Simulation summary

| compound | symmetry | system | theory | remark | surface energy [J/m²] |
|---|---|---|---|---|---|
| V3Mn3Si2 | R32 | (11-23) surface | r2SCAN meta-GGA | - | 2.22 |
| TlSe-type thallium indium telluride(1 0 0) | - | - | r2SCAN meta-GGA | - | 0.18 |
| AgAlSiTe₄(1 0 0) | I-4, tetragonal | - | r2SCAN+rVV10 | - | 0.63 |
| AgInGeS₄(3 0 1) | I-4, tetragonal | - | r2SCAN+rVV10 | - | 0.58 |
| Cu₂HgGeSeS₃(0 1 0) | Cm, monoclinic | - | r2SCAN meta-GGA | - | 0.47 |
| SrO3 | Aea2 | (100) surface | r2SCAN+rVV10 | - | 0.67 |
| Fe₄Ge₃As(0 1 1) | Pm, monoclinic | - | r2SCAN meta-GGA | - | 1.31 |
| V5SiB2 | I4/mcm | (102) surface | r2SCAN meta-GGA | - | 3.26 |
| Ta₃AlC₂(20-21) | P6₃/mmc, hexagonal | - | r2SCAN+rVV10 | - | 2.79 |
| CuIn₅Te₈(1 1 0) | C2, monoclinic | - | r2SCAN+rVV10 | may be polar | 0.55 |
| hexagonal indium mononitride(20-21) | - | - | r2SCAN meta-GGA | - | 1.73 |
| Ag₂CdGeS₄(1 2 0) | Pmn2₁, orthorhombic | - | r2SCAN meta-GGA | perhaps lowered by a distortion | 0.25 |